DFT results

DFT-PBEsol predicts that Pt2BiP3 (space group P21) has a ρ<sub>calc</sub> of 10.81 g/cm3, an average nearest-neighbor distance of 2.357 angstrom, a lattice parameter a of 5.966 angstrom, a b-axis lattice constant of 5.959 angstrom, a c of 5.990 angstrom and an interaxial angle β in the conventional cell of 93.09 °.
DFT-PBEsol predicts that SnSi2GeO8 (space group P-1) has a ρ<sub>calc</sub> of 5.628 g/cm3, an average nearest-neighbor distance of 1.810 angstrom, a lattice parameter a of 4.426 angstrom, a b-axis lattice constant of 5.207 angstrom, a c of 5.208 angstrom and a mean bond length at the Si site for 6-fold coordination of 1.812 angstrom.
DFT-PBE gives ordered Zr<sub>0.5</sub>Ti<sub>0.5</sub>SiO<sub>4</sub> (space group P1) a ρ<sub>calc</sub> of 2.046 g/cm3, an average nearest-neighbor distance of 1.692 angstrom, a lattice parameter a of 5.690 angstrom, a b-axis lattice constant of 5.690 angstrom, a c of 9.355 angstrom and a mean bond length at the Ti site for 4-fold coordination of 1.819 angstrom.
DFT-PBE gives ordered In<sub>0.4</sub>Ga<sub>0.2</sub>Al<sub>0.4</sub>P<sub>0.2</sub>As<sub>0.8</sub> (space group Cm) a ρ<sub>calc</sub> of 4.513 g/cm3, an average nearest-neighbor distance of 2.489 angstrom, a lattice parameter a of 13.76 angstrom, a b-axis lattice constant of 4.142 angstrom, a c of 10.14 angstrom and an interaxial angle β in the conventional cell of 119.4 °.
DFT-r2SCAN gives ordered In<sub>0.8</sub>Ga<sub>0.2</sub>P<sub>0.4</sub>Sb<sub>0.6</sub> (space group Cm) a ρ<sub>calc</sub> of 5.315 g/cm3, an average nearest-neighbor distance of 2.597 angstrom, a lattice parameter a of 22.86 angstrom, a b-axis lattice constant of 4.380 angstrom, a c of 6.196 angstrom and an interaxial angle β in the conventional cell of 105.6 °.
DFT-PBE gives W<sub>3</sub>AlMo<sub>2</sub>N<sub>6</sub> (tungsten aluminum molybdenum nitride) (space group Cm) a ρ<sub>calc</sub> of 11.81 g/cm3, an average nearest-neighbor distance of 2.100 angstrom, a lattice parameter a of 12.31 angstrom, a b-axis lattice constant of 2.853 angstrom, a c of 7.498 angstrom and an interaxial angle β in the conventional cell of 114.2 °.
DFT-PBE predicts that ordered InAl<sub>2.5</sub>Ga<sub>0.5</sub>NAs<sub>3</sub> (space group Cm) has a ρ<sub>calc</sub> of 4.461 g/cm3, an average nearest-neighbor distance of 2.225 angstrom, a lattice parameter a of 11.00 angstrom, a b-axis lattice constant of 7.916 angstrom, a c of 7.798 angstrom and an interaxial angle β in the conventional cell of 90.08 °.
DFT-r2SCAN predicts that ordered Ba<sub>1.5</sub>Sr<sub>0.5</sub>S<sub>3</sub> (space group Imm2) has a ρ<sub>calc</sub> of 4.101 g/cm3, an average nearest-neighbor distance of 2.676 angstrom, a lattice parameter a of 5.921 angstrom, a b-axis lattice constant of 5.929 angstrom, a c of 15.96 angstrom and a mean bond length at the Ba site for 5-fold coordination of 3.163 angstrom.